| Formula | Symmetry | System | Theory | Result |
|---|---|---|---|---|
| Pd2Si2Sr | I4/mmm | - | PBEsol+DMFT | max. long-lived d moment (PM state) 0.013 μ_B; maximum instantaneous local moment of a d shell 0.710 μ_B; quasiparticle mass enhancement 1/Z 1.010 |
| CGeSi10 | P3m1 | +1.5% biaxial strain in the (11-20) plane | SG4 | lowest zone-center optical phonon frequency (negative if imaginary) 61.22 cm-1 |
| CuGaNi | Amm2 | - | SevenNet-l3i5 (machine-learned potential) | lowest zone-center optical phonon frequency (negative if imaginary) 59.54 cm-1 |
| HfO4Sn | Pmmm | - | HSE | lowest zone-center optical phonon frequency (negative if imaginary) 66.19 cm-1 |